DFT results

Formula & Symmetry & Case & Theory & Average volume per atom [Å3/atom] \\
\hline
MgZn$_3$O$_4$ & P3m1, #156 & -0.8% biaxial strain in the (0001) plane & r2SCAN meta-GGA & 11.8 \\
SnGeSi$_2$O$_8$ & C2/m, #12 & - & SevenNet-0 (machine-learned potential) & 9.5 \\